crystal; system; theory; remark; result
amorphous In-Ga-Zn oxide (In:Ga:Zn = 1:4:1); "O atom (neighbours Ga at 1.91 Å (which has 4 O), Ga at 1.92 Å (5 O), Ga at 2.02 Å (5 O), Zn at 2.04 Å (3 O); 2.34 Å from the defect) at an O vacancy holding two H (charge 0; as two H on metals; the missing O was bonded to 1 In, 1 Ga and 2 Zn; nearest metals Zn at 1.9 Å, Zn at 2.0 Å, In at 2.2 Å, Ga at 2.3 Å and Ga at 3.6 Å)"; LAK on r2SCAN geometries; "such values missed their lab check; a learned potential made the glass; includes a lasting rearrangement of the glass"; "nuclear quadrupole coupling constant C_Q of ¹⁷O 1.09 MHz; EFG asymmetry parameter η 0.38"
amorphous In-Ga-Zn-O (In:Ga:Zn = 3:2:1); "O atom (bonded to 2 In and 2 Ga; 3.27 Å from the defect) at interstitial H (charge -1; as a hydroxyl; nearest metals Ga at 2.3 Å, Zn at 2.6 Å, In at 2.7 Å, Ga at 2.7 Å and Ga at 3.0 Å)"; r²SCAN; "such values missed their lab check; a learned potential made the glass; it may ionize in a larger cell; metals trap two of the electrons, and in HSE06 such forms are almost never as stable as charge +1"; "nuclear quadrupole coupling constant C_Q of ¹⁷O 2.86 MHz; EFG asymmetry parameter η 0.46"
amorphous gallium zinc oxide with an atomic Ga:Zn ratio of 2:1; O atom (bonded to 3 Ga at 1.86 to 1.90 Å), quenched structure 4, no defects; LAK on r2SCAN geometries; "such values missed their lab check; a learned potential made the glass"; nuclear quadrupole coupling constant C_Q of ¹⁷O 5.63 MHz
amorphous gallium zinc oxide with an atomic Ga:Zn ratio of 5:1; "O atom (bonded to 3 Ga and 1 Zn; to 2 Ga and 2 Zn without the defect; 3.73 Å from the defect) at interstitial H (charge -1; as a hydroxyl; nearest metals Ga at 2.3 Å, Ga at 2.4 Å, Ga at 2.6 Å, Ga at 2.7 Å and Zn at 3.1 Å)"; LAK on r2SCAN geometries; "such values missed their lab check; a learned potential made the glass; metals trap two of the electrons"; nuclear quadrupole coupling constant C_Q of ¹⁷O -3.66 MHz
amorphous In-Ga-Zn oxide (In:Ga:Zn = 1:2:1); "O atom (bonded to 1 In, 2 Ga and 1 Zn; 3.43 Å from the defect) at interstitial H (charge +1; as a hydroxyl; nearest metals Ga at 2.3 Å, In at 2.6 Å, Ga at 2.8 Å, Ga at 2.8 Å and Ga at 2.9 Å)"; LAK on r2SCAN geometries; "such values missed their lab check; a learned potential made the glass"; nuclear quadrupole coupling constant C_Q of ¹⁷O 2.01 MHz
amorphous gallium zinc oxide with an atomic Ga:Zn ratio of 1:1; "O atom (bonded to 1 Ga and 3 Zn; 3.22 Å from the defect) at an O vacancy (charge 0; the missing O was bonded to 1 Ga and 2 Zn; nearest metals Ga at 1.5 Å, Zn at 1.6 Å, Zn at 1.7 Å, Zn at 3.5 Å and Zn at 3.6 Å)"; LAK on r2SCAN geometries; "such values missed their lab check; a learned potential made the glass"; nuclear quadrupole coupling constant C_Q of ¹⁷O 3.35 MHz
amorphous indium zinc oxide with an atomic In:Zn ratio of 5:1; O atom (bonded to 3 In and 1 Zn at 1.98 to 2.35 Å), quenched structure 5, no defects; r2SCAN with semicore states; "such values missed their lab check; a learned potential made the glass"; nuclear quadrupole coupling constant C_Q of ¹⁷O -2.80 MHz
amorphous indium gallium oxide with an atomic In:Ga ratio of 1:2; O atom (bonded to 1 In and 2 Ga at 1.87 to 2.11 Å), quenched structure 7, no defects; LAK on r2SCAN geometries; "such values missed their lab check; a learned potential made the glass"; nuclear quadrupole coupling constant C_Q of ¹⁷O 4.77 MHz
amorphous In-Ga oxide (In:Ga = 1:5); "O atom (bonded to 3 Ga; to 2 Ga without the defect; 3.86 Å from the defect) at interstitial H (charge -1; as a hydroxyl; nearest metals Ga at 2.3 Å, Ga at 2.7 Å, Ga at 2.7 Å, Ga at 2.7 Å and In at 2.8 Å)"; LAK on r2SCAN geometries; "such values missed their lab check; a learned potential made the glass; metals trap two of the electrons, and in HSE06 such forms are almost never as stable as charge +1; includes a lasting rearrangement of the glass"; nuclear quadrupole coupling constant C_Q of ¹⁷O 4.66 MHz
amorphous In-Ga-Zn-O (In:Ga:Zn = 2:3:1); "O atom (bonded to 1 In and 2 Ga; 3.29 Å from the defect) at interstitial H (charge -1; as H on metal; nearest metals Ga at 1.7 Å, In at 2.2 Å, Ga at 2.8 Å, Zn at 2.9 Å and In at 3.0 Å)"; LAK on r2SCAN geometries; "such values missed their lab check; a learned potential made the glass; usually not the lowest form at this charge; includes a lasting rearrangement of the glass"; nuclear quadrupole coupling constant C_Q of ¹⁷O 4.33 MHz
amorphous In-Ga oxide (In:Ga = 3:1); "O atom (bonded to 4 In; 2.98 Å from the defect) at interstitial H (charge +1; as a hydroxyl; nearest metals Ga at 2.4 Å, In at 2.6 Å, In at 2.7 Å, In at 2.8 Å and In at 3.1 Å)"; LAK on r2SCAN geometries; "such values missed their lab check; a learned potential made the glass"; nuclear quadrupole coupling constant C_Q of ¹⁷O 2.67 MHz
underdense amorphous InGaZnO4 of density 5.24 g/cm³; "O atom (bonded to 1 In and 2 Ga; 3.25 Å from the defect) at an O vacancy with one H 3.9 Å away (charge -1; as H on metal; the missing O was bonded to 2 In and 1 Ga; the metals nearest to the vacant site are In at 1.6 Å, In at 2.0 Å, In at 2.9 Å, In at 3.5 Å and Ga at 3.5 Å)"; HSE06 on r2SCAN geometries; "such values missed their lab check; a learned potential made the glass; metals trap two of the electrons, and in HSE06 such forms are almost never as stable as charge +1"; nuclear quadrupole coupling constant C_Q of ¹⁷O 5.54 MHz